First-principles data

At the DFT-r2SCAN level, LaYAu4 (space group P4/mmm) shows an average volume per atom of 22.4 Å³ per atom.

At the SG4 level, Sn4SbP2 (space group No. 166) (remark: doubtful: it includes the strain energy of another functional's geometry) shows a formation energy from the elements of -0.07 eV atom⁻¹.

At the HISS+SOC level, the (010) facet of Ir2Rh3 (space group No. 11) (d_slab = 3.8 Å) shows a calculated electronic band gap of 0.00 eV.

At the vdW-DF3-opt1 level, the (100) surface of HfZrNb2Si2 (space group I4mm) (5.7 Å film) (remark: doubtful: it includes the strain energy of another functional's geometry) shows a surface energy of 2.59 J/m2.

According to M06-HF, Bi2Si2O7 (space group No. 12) has a calculated largest Eg near the Fermi energy of 9.957 eV and a calculated energy gap between occupied and unoccupied states of 9.957 eV.

At the r²SCAN+SOC level, Sc2Cr2CSi2 (space group No. 12) shows an average DOS within approximately ±0.2 eV of the Fermi level of 0.334 states/eV per atom.

According to r²SCAN+D4, the (100) facet of ferruccite (NaBF4) (space group No. 63) (d_slab = 3.4 Å) has a CBM depth below vacuum of 0.98 eV.

According to DFT-PBEsol, HfCoSi2 (space group No. 63) has an average DOS within approximately ±0.2 eV of the Fermi level of 0.399 states/eV per atom.

According to DD-RSH-CAM, Ca_In (q = 0) in CaInAlS4 (space group No. 63) (28-atom host supercell) has a calculated energy gap between occupied and unoccupied states of 0.000 eV.

According to HISS, In8Te2Se3S3 (space group No. 8) has a calculated minimum direct band gap of 1.471 eV and an orientationally averaged effective hole mass (harmonic average) of 0.322 m_e.

According to DFT-HSE06, Mg5S4Te (space group I4/m) has a formation energy from the elements of -1.38 eV atom⁻¹.

At the PET-OMat-S (machine-learned potential) level, S_As (site 6 of 6) in GaAlBAs3 (space group No. 6) (1-in-24 replacement) shows an energy of substitution of 0.20 eV.

According to r²SCAN+D3(BJ)-ATM, the (11-20) facet of Ag2Cu7 (space group No. 162) (d_slab = 4.6 Å) has a work function Φ of 4.47 eV.

According to DFT-r2SCAN, Va_Hf (q = 0) in HfMoCr4 (space group No. 216) (24-atom host supercell) has an average DOS within approximately ±0.4 eV of the Fermi level of 0.744 states/eV per atom.

According to DFT-r2SCAN, CSi7 (space group No. 12) has a unit-cell parameter a of 8.483 Å, a length of lattice vector b of 4.786 Å, a c-axis length of 8.278 Å, a mass density of 2.337 g/cc, a mean nearest-neighbor separation of 2.160 Å and a β (conventional cell) of 118.1 degrees.

At the DFT-HSE06 level, Ti5Pt5Ge2Si3 (space group Imm2) shows a calculated largest Eg near the Fermi energy of 1.676 eV and a calculated energy gap between occupied and unoccupied states of 1.676 eV.

At the HLE17 level, Li_Pt in Pt2B (space group No. 194) (1-in-16 replacement) shows an average DOS within approximately ±0.4 eV of the Fermi level of 0.347 states/eV per atom.

According to DFT-PBEsol, KInIBr2 (space group No. 1) has an orientationally averaged effective hole mass (harmonic average) of 0.603 m_e and a mixing enthalpy with respect to R3 KInI3 and R3 KInBr3 of 3.317 meV atom⁻¹.

At the DFT-PBEsol level, the (001) facet of CrSbS3 (space group No. 62) (d_slab = 12.5 Å) shows a CBM depth below vacuum of 4.54 eV.

At the DFT-r2SCAN level, a slab cut parallel to the (100) plane of Mn3Ga2Al2 (around 8 Å in thickness, indices relative to the ordered structure's axes) shows a calculated electronic band gap of 0.00 eV.

At the DFT-HSE06 level, a neutral Nb vacancy (next to 8 Nb) in Ta7Nb9 (space group Pm-3m) (32-atom cell, Nb-rich) (remark: doubtful: it includes the strain energy of another functional's geometry) shows a formation energy of 2.46 eV.

At the DFT-HSE06 level, Va_Ba (q = 0) (site 2 of 2) in Ba2Se3S (space group No. 1) (relative to the pure elements, supercell of 36 atoms) (remark: doubtful: it includes the strain energy of another functional's geometry) shows a formation energy of 7.31 eV.

At the HSE12s level, Ta4Ru2NiPdSn4 (space group No. 82) shows an average volume per atom of 18.9 Å³ per atom.

At the DFT-r2SCAN level, TaNb7N5 (space group No. 38) shows a unit-cell parameter a of 6.135 Å, a length of lattice vector b of 6.109 Å and a c-axis length of 8.785 Å.

At the PET-MAD-S 1.6 (machine-learned potential) level, Sr2Cu3Al6 (space group P-62m) shows a frequency of the lowest Γ-point optical mode (negative values denote imaginary frequencies) of 101.2 cm^-1.

At the DFT-PBEsol level, the (100) surface of Cu3Al5 (space group C2/m) (13.9 Å film) (remark: doubtful) shows an average DOS within approximately ±0.2 eV of the Fermi level of 0.363 states/eV per atom.

At the vdW-DF2 level, a neutral C interstitial in Ti4SnTe8 (space group R-3m) (26-atom cell) (remark: doubtful) shows a total magnetic moment per cell of 0.001 μB and a maximum spin magnetic moment on a single atom of 0.006 μB.

At the DFT-HSE06 level, Va_O (q = 0) in scheelite-type YVO4 (space group No. 88) (24-atom host supercell) shows a calculated energy gap between occupied and unoccupied states of 1.991 eV, a total magnetic moment per cell of 2 μB and a maximum spin magnetic moment on a single atom of 1.305 μB.

At the DFT-HSE06 level, Ga3Al3PSb5 (space group Pmm2) shows a calculated largest Eg near the Fermi energy of 1.068 eV and a calculated energy gap between occupied and unoccupied states of 1.068 eV.

At the OFR2 level, Nb_Hf (12-fold site) in Hf6VAs2 (space group No. 157) (1-in-18 replacement) shows an average DOS within approximately ±0.4 eV of the Fermi level of 0.743 states/eV per atom.

According to DFT (LDA), Pb_Ag in Ba4Ag2Ga (space group No. 166) (1-in-8 replacement) (remark: doubtful: it includes the strain energy of another functional's geometry) has an energy of substitution of -1.09 eV.

According to SOGGA, AgAu3Hg4Se3S (space group P1) (remark: doubtful: the gap is so narrow that the bands may be inverted) has a me* of 0.23 m_e.